Computed values

the reactant complex of the gas-phase ligand exchange Mo(CH2CHCH2)4 + AlH3 → MoH(CH2CHCH2)3 + AlH2(CH2CHCH2), singlet; PW6B95-D3(BJ)//ωB97X-D3(BJ) (remark: not checked against measurements); enthalpy at 298 K relative to the separated reactants: -41.6 kJ/mol
wet-etch reaction in which aqueous OH⁻ breaks the Ge-Ge bond of germanium modeled as a Ge(GeH3)(OH)F-GeH3 cluster, 3 further explicit waters, etchant at 1 mol/L, associative path; ωB97M-V/SMD//B3LYP-D4 (remark: this method missed its lab check); electronic energy of the product complex relative to the separated reactants: -93.8 kJ/mol
SiC (P63mc, #186), interstitial O at the C core of the basal 30° Shockley partial, 4H polytype, Burgers vector 1/3⟨1-100⟩, line along ⟨11-20⟩, glide plane (0001), core structure: glide set, with its core atoms paired along the line, one defect per 12.3 Å of line; HSE06 on r2SCAN geometries (remark: not checked against measurements); most stable charge state (at the core, Fermi level at mid-gap): 0.00 e; most stable charge state (in the bulk, Fermi level at mid-gap): 0.00 e; transition level above the bulk valence band (+2/+1, at the core): 1.26 eV; transition level above the bulk valence band (+1/0, at the core): 1.54 eV; transition level above the bulk valence band (0/-2, at the core): 1.91 eV; transition level above the bulk valence band (0/-2, in the bulk): 2.50 eV
Fe 2-mer on clean Ge(100) reconstructed p(2×2) with buckled dimers, lowest form found, including any reaction with the surface; rev-vdW-DF2 (remark: the same calculation in r2SCAN+rVV10 missed its lab check; may include a change of the surface itself; an atom lies within the surface; includes the cost of raising sunken adatoms to the surface; it reacts with the surface, and a lower structure may well be missing); binding energy per atom against isolated adatoms (positive if bound): -0.35 eV
amorphous In-Ga oxide (In:Ga = 1:5), O atom (bonded to 1 In and 2 Ga; 3.28 Å from the defect) at interstitial H (charge -1; as a hydroxyl; nearest metals Ga at 2.6 Å, Ga at 2.6 Å, Ga at 2.7 Å, Ga at 2.8 Å and Ga at 3.0 Å); LAK on r2SCAN geometries (remark: such values missed their lab check; a learned potential made the glass; metals trap two of the electrons, and in HSE06 such forms are almost never as stable as charge +1; includes a lasting rearrangement of the glass); quadrupole coupling C_Q of ¹⁷O: 1.42 MHz
Si, Si_i, net spin 0 μB at charge +2 and 1 μB at charge +1; DD-r2SCAN (remark: one charge is never the lowest (negative U); from an extrapolated curve; such values missed their lab check); relaxation energy (charge +1, from the geometry of charge +2): 0.24 eV; Huang Rhys factor (charge +1, from the geometry of charge +2): 13
beta-Ga2O3 (C2/m, #12), Ca_Ga–F_O complex, charge +1, spin 1/2, on the O site with 3 Ga at a mean 1.91 Å and the Ga site with 6 O at a mean 2.00 Å, about C1 symmetry, nucleus: O with 3 Ga at 1.84 to 1.97 Å, 2.79 Å from the atom with the most spin; hybrid DFT (HSE06); isotropic ¹⁷O hyperfine coupling a: -13.7 MHz; axial ¹⁷O hyperfine coupling b (A∥ = a + 2b): -11.4 MHz; quadrupole coupling eQVzz/h of ¹⁷O: 4.16 MHz; field-gradient asymmetry η: 0.48; net spin on the atom (in its Voronoi cell): 0.064 electrons; net s spin on the atom (in its PAW sphere): 0.002 electrons
O interstitial in 2:1:2 (In:Ga:Zn) amorphous In-Ga-Zn oxide, at a site where it rests at charge 0 as a peroxide ion, with O bonded to Zn at 1.99 Å, Zn at 2.05 Å, and O bonded to Ga at 2.10 Å, In at 2.24 Å, Zn at 2.25 Å; HSE06 (relaxed in HSE06) (remark: a learned potential made the glass; not checked against measurements, and a related check on crystals missed; one site in one model); transition level below conduction band (-1/-2): 1.32 eV; transition level above valence band (0/-2): 1.39 eV; transition level above valence band (-1/-2): 0.95 eV
S on a Co site at the Σ5 (310)[001] symmetric tilt grain boundary of CaF2-type CoSi2, substituting for Co 1.3 Å from the boundary plane, one solute atom per 0.89 nm²; DFT (r2SCAN) (remark: not checked against measurements; a lower, rearranged form isn't counted); segregation energy from a substitutional site in bulk CoSi2 (negative if bound): -0.23 eV
a-InGaZnO (In:Ga:Zn = 10:1:1), In atom (bonded to 6 O; 2.89 Å from the defect) at interstitial H (charge -1; as a hydroxyl; nearest metals In at 2.6 Å, In at 2.6 Å, In at 2.8 Å, In at 2.9 Å and Zn at 2.9 Å); HSE06 on r2SCAN geometries (remark: such values missed their lab check, which had only other elements; a learned potential made the glass; metals trap two of the electrons, and in HSE06 such forms are almost never as stable as charge +1; includes a lasting rearrangement of the glass); quadrupole coupling C_Q of ¹¹⁵In: 323 MHz
wurtzite GaN (P63mc), Fe on Ga's site next to interstitial Be, in its lowest form at each charge; DFT (r2SCAN) (remark: not checked against measurements); lowest principal value of the elastic dipole (positive if it expands the crystal) (charge 0): 8.9 eV; middle principal value of the elastic dipole (positive if it expands the crystal) (charge 0): 13.1 eV; highest principal value of the elastic dipole (positive if it expands the crystal) (charge 0): 16.8 eV
monoclinic ZrO2 (P21/c), C on O's site next to Sr on Zr's site, charge +2, on the O site with 3 Zr at 2.05 to 2.16 Å, atom: O with 1 C at 1.31 Å, 2 Zr at 2.16 to 2.35 Å and 1 Sr at 2.40 Å, 1.3 Å from the defect; r2SCAN ΔSCF (remark: such values missed their lab check); core-level O 1s binding-energy shift (relative to the same site in the perfect crystal): 3.25 eV; core-level O 1s binding-energy shift (relative to the mean over O's sites in the perfect crystal): 3.02 eV; initial-state part of the O 1s shift (relative to the same site in the perfect crystal): 2.66 eV; final-state (screening) part of the O 1s shift (relative to the same site in the perfect crystal): 0.59 eV
S diffusion along the Ir(111)/Si-terminated 3C-SiC(111) coincidence interface, matched at 4:3 surface cells, rotated by 30°, SiC strained by 1.9% and 1.9%; RPBE (remark: the same calculation in r2SCAN missed its lab check; an idealized interface); migration barrier of the pair of substitutional S and a vacancy on Ir sites (along [-101]): 1.99 eV; migration barrier of the pair of substitutional S and a vacancy on Ir sites (along [1-21]): 1.99 eV; migration barrier of the S interstitial or interstitialcy (along [-101]): 1.44 eV; migration barrier of the S interstitial or interstitialcy (along [1-21]): 1.44 eV
amorphous In-Ga oxide (In:Ga = 1:2), O atom (bonded to 1 In and 2 Ga; 3.13 Å from the defect) at interstitial H (charge -1; as a hydroxyl; nearest metals Ga at 2.4 Å, In at 2.7 Å, Ga at 2.8 Å, Ga at 3.1 Å and Ga at 3.2 Å); LAK on r2SCAN geometries (remark: such values missed their lab check; a learned potential made the glass; metals trap two of the electrons, and in HSE06 such forms are almost never as stable as charge +1; includes a lasting rearrangement of the glass); quadrupole coupling C_Q of ¹⁷O: 4.80 MHz
clean (10-10)-oriented AlN surface, reaction PH3(g) → PH2* + H* (dissociative adsorption; PH2 goes to the Al atom and H to the N atom) at two top atoms that face each other across a trough (bare Al and bare N), 1.23 nm² cell; transition-state theory on RPBE//r2SCAN+rVV10 (remark: r2SCAN+rVV10 missed its lab check on barriers); log10 of the rate constant of crossing the barrier in s⁻¹ (from the adsorbed state, 1100 °C): 12.3; log10 of the rate constant of crossing the barrier in s⁻¹ (from the adsorbed state, 1350 °C): 12.5; log10 of the rate constant of crossing the barrier in s⁻¹ (from the adsorbed state, 1600 °C): 12.6
a-InGaZnO (In:Ga:Zn = 3:1:1), O atom (bonded to 3 In; 2.85 Å from the defect) at an O vacancy holding two H (charge 0; as two H on metals; the missing O was bonded to 1 In and 2 Ga; nearest metals Ga at 2.0 Å, Ga at 2.2 Å, In at 2.7 Å, In at 3.4 Å and In at 3.6 Å); HSE06 on r2SCAN geometries (remark: such values missed their lab check; a learned potential made the glass); quadrupole coupling C_Q of ¹⁷O: 5.11 MHz
a-InGaZnO (In:Ga:Zn = 3:2:1), O atom (neighbours Ga at 1.83 Å (which has 4 O), Zn at 1.94 Å (4 O), In at 2.35 Å (6 O), In at 2.50 Å (6 O); 2.53 Å from the defect) at an O vacancy (charge +2; the missing O was bonded to 2 In and 1 Ga; nearest metals Ga at 2.3 Å, In at 2.5 Å, In at 2.6 Å, Zn at 2.9 Å and In at 3.1 Å), 1 eV broadening, energy scale calibrated to ZnO's measured peak; r2SCAN with half a core hole (remark: not checked against measurements; a learned potential made the glass); peak cross-section of the O K-edge absorption (1st of 3 peaks): 1.08 Mb; peak cross-section of the O K-edge absorption (2nd of 3 peaks): 1.12 Mb; peak cross-section of the O K-edge absorption (3rd of 3 peaks): 0.50 Mb
α-Al2O3 (R-3c, #167), Zn_Al–V_O complex, charge +2, spin 1/2, about C1 symmetry, nucleus: O with 3 Al at 1.84 to 2.03 Å and 1 Zn at 2.01 Å, 2.55 Å from the atom with the most spin; PBEsol on HSE06 geometries (remark: the sign means little, as η is near 1); quadrupole coupling eQVzz/h of ¹⁷O: -3.96 MHz
(2×2)-O/Ir(111), 0.25 ML in fcc hollow sites, band of the bend of CH bonded to two C and Ir (mixed with the C-C stretch of CH bonded to two C and Ir; the 2nd highest in wavenumber of 6 such; one mode per cell) at the reacting site after the step RuCp2 → Ru(C5H5)* + C5H5*, 1.0 nm² cell; DFT (PBEsol) (remark: not checked against measurements; the product may have lower forms); infrared intensity (per cell, field normal to the surface): 0.0 km/mol
protolytic elimination of HCl from WOCl4 + PH3 to form WO(PH2)Cl3 in the gas phase; transition-state theory with Eckart tunneling on PBE0-D3(BJ)//ωB97X-D3(BJ) (remark: the same calculation in ωB97M-V missed its lab check on rates); log10 of the rate constant in cm³ molecule⁻¹ s⁻¹ (100 °C, high-pressure limit): -21.5; log10 of the rate constant in cm³ molecule⁻¹ s⁻¹ (200 °C, high-pressure limit): -19.8; log10 of the rate constant in cm³ molecule⁻¹ s⁻¹ (300 °C, high-pressure limit): -18.6; log10 of the rate constant in cm³ molecule⁻¹ s⁻¹ (400 °C, high-pressure limit): -17.8
a-InGaZnO (In:Ga:Zn = 3:1:2), O atom (neighbours Ga at 1.89 Å (which has 4 O), In at 2.10 Å (5 O), In at 2.18 Å (6 O), In at 2.33 Å (5 O); 2.7 Å from the defect) at interstitial H (charge -1; as H on metal; nearest metals In at 1.9 Å, In at 2.0 Å, Zn at 2.3 Å, Zn at 2.8 Å and In at 3.2 Å); LAK on r2SCAN geometries (remark: such values missed their lab check; a learned potential made the glass; usually not the lowest form at this charge); quadrupole coupling C_Q of ¹⁷O: 2.56 MHz; field-gradient asymmetry η: 0.89
a single Hf adatom at a close-packed step of V(110); RPBE (remark: the same calculation in r2SCAN+rVV10 missed its lab check on barriers; the program warned about an electronic state); barrier for descending the step by a hop, from its upper edge: 1.384 eV; barrier for descending the step by exchange, from its upper edge: 0.296 eV
HfO2(001) (monoclinic, clean surface), surface O atom (bonded to Hf, and to O of the adsorbate; 0.3 Å above the adsorbate-free surface's top heavy atom) beside intact adsorbed O3, coverage 0.95 per nm²; PBEsol ΔSCF on r2SCAN+rVV10 geometries (remark: its lab check passed, but had no case like this; the surface is metastable, as it has a lower form; at best metastable, as a reacted form is lower; a bond of the surface opens; less sure, as electrons probably drifted into a level that the hole pulls down); core-level O 1s binding energy (from the vacuum level of the adsorbate-free surface, calibrated to one measured line): 537.34 eV; core-level O 1s binding-energy shift (relative to the substrate's own line): 1.16 eV
Q³ α-cristobalite SiO2(101) surface (4.9 SiOH nm⁻²), band of the O-H stretch of OH bonded to Si (one mode per cell) at the reacting site after the step O-H* + MoCl5 → O-MoCl4* + HCl, 1.6 nm² cell; rev-vdW-DF2 (remark: the product may have lower forms); mean length of the stretching bonds: 0.973 Å